Q: What does HSE06 give for Th3P4-type Th3Sb4?
A: The magnetization M is 0.00 μB per atom.

Q: What does PBEsol give for orthorhombic Y3Tc2Ge3 (Cmcm)?
A: The magnetization M is 0.00 μB per atom.

Task: estimate the PBEsol result for cubic Mg2RhGa (Fm-3m).
Answer: magnetization M 0.00 μB per atom

Task: estimate the PBEsol result for Pd3Pt2ZnSe (Pmm2).
Answer: magnetization M 0.00 μB per atom

Task: estimate the r2SCAN+rVV10 result for Y3CI3 (P21/m).
Answer: magnetization M 0.00 μB per atom

Q: What does r2SCAN give for cubic Li2CaC (Fm-3m)?
A: The magnetization M is 0.00 μB per atom.

Q: What does HSE06+D3 give for trigonal LiYSnBr6 (P312)?
A: The magnetization M is 0.00 μB per atom.

Q: What does r2SCAN+rVV10 give for rhombohedral PbGeSe2 (R3m)?
A: The magnetization M is 0.00 μB per atom.